Calculated properties

With a mean-field microkinetic model on RPBE//rev-vdW-DF2 (worse than guessing on published processes), we obtain for thermal ALD of NiSi on Ni/Si-terminated NiSi(010) (axes b < a < c) from Ni(CH2CHCH2)2, then SiCl4, then H2 (doses: 10 Pa for 2 s then 100 Pa for 10 s then 100 Pa for 10 s, with 5 s purges) (remark: this model missed its lab check; growth from the precursor alone may be false; the precursor already loosens a ligand as it lands; the model has no sink for the precursor's carbon, so any that stays limits growth; saturation is unsure, as dense layers rebuild the surface; self-limited growth, off the film's composition, with solid C favoured) a net Ni GPC at 100 °C of 0.32 atoms/nm² and a net Si GPC at 100 °C of 0.00 atoms/nm². Calculations on Ni thermal ALD on the Ni(111) surface with Ni(acac)2 as the precursor and Al(CH₃)₃ as the co-reactant (doses: 10 Pa for 2 s then 100 Pa for 10 s, with 5 s purges, acac: acetylacetonate) with a mean-field microkinetic model on rev-vdW-DF2 (worse than guessing on published processes) (remark: this model missed its lab check; may miss an oxide, with no Hubbard U; the model has no sink for the precursor's carbon, so any that stays limits growth; the cycles deposit an excess of the co-reactant's metal, with solid C favoured; the co-reactant alone keeps depositing its own metal) yield a net Ni GPC at 300 °C of 0.00 atoms/nm² and a net Ni GPC at 400 °C of 0.00 atoms/nm². Calculations on thermal ALD of Ni2Si on Ni-terminated δ-Ni2Si(100) (axes b < a < c) from Ni(CH2CHCH2)Cp, then SiHCl3, then H2 (doses: 10 Pa for 2 s then 100 Pa for 10 s then 100 Pa for 10 s, with 5 s purges) with a mean-field microkinetic model on rev-vdW-DF2 (worse than guessing on published processes) (remark: this model missed its lab check; growth from the precursor alone may be false; the precursor already loosens a ligand as it lands; the model has no sink for the precursor's carbon, so any that stays limits growth; some by-products' volatility is assumed; self-limited growth, off the film's composition; not yet steady) yield a net Ni GPC at 100 °C of 1.0 atoms/nm² and a net Si GPC at 100 °C of 0.33 atoms/nm².